Calculated properties

Within r²SCAN with half a core hole, an O atom (neighbours Ga at 1.82 Å (which has 5 O), Ga at 1.89 Å (4 O), In at 2.09 Å (5 O)) in low-density a-InGaZnO4 (ρ = 5.24 g/cm³) (defect-free, quenched sample 7, rearranged to a lower form, 1 eV broadening, energy scale calibrated to ZnO's measured peak) (remark: such values missed their lab check; a learned potential made the glass) is found to have an onset of the O K-edge absorption (where the cross-section reaches 0.25 Mb) of 532.52 eV, a centroid of the O K-edge absorption (over 528 to 548 eV) of 539.34 eV, a peak energy of the O K-edge absorption (1st of 2 peaks) of 535.3 eV and a peak energy of the O K-edge absorption (2nd of 2 peaks) of 538.9 eV.
An F atom (bonded to 2 Hf of the surface) of reacted F2 (split into 2 × F (on Hf)) on bare monoclinic HfO2(001) (coverage 0.95 per nm²) was studied in r²SCAN on r²SCAN+rVV10 geometries (remark: the surface is metastable, as it has a lower form; other products may be lower), where its Bader charge of F (ground state) equals -0.74 e, its Bader charge of F (with the core hole, counting its charge) equals 0.00 e and its adsorbate's gain of Bader electrons with the core hole (which overstates the charge transfer) equals 0.27.